First-principles data

InAu in Fm3̄m
functional: r2SCAN
formation energy from the elements: -0.22 eV per atom
experimental value: InAu (phase not stated): formation enthalpy = -10.8 kcal/mol (298.15 K)